DFT results

With r2SCAN meta-GGA, we obtain for La₃Al [Pmmn, orthorhombic] an ωp of 3.29 eV, a r.m.s. Fermi speed of 3.38 ×10⁵ m/s, an electrical resistivity times electron MFP of 16.5 ×10⁻¹⁶ Ω m², a lowest free-carrier plasma energy of 2.87 eV, a largest principal plasma frequency of 3.79 eV and a resistivity × MFP along the best axis of 12.9 ×10⁻¹⁶ Ω m².
Calculations on ScCu2Au8 [C2/m] with r2SCAN meta-GGA yield an ωp of 4.88 eV, a r.m.s. Fermi speed of 7.38 ×10⁵ m/s, an electrical resistivity times electron MFP of 16.2 ×10⁻¹⁶ Ω m², a lowest free-carrier plasma energy of 4.61 eV, a largest principal plasma frequency of 5.15 eV and a resistivity × MFP along the best axis of 14.6 ×10⁻¹⁶ Ω m².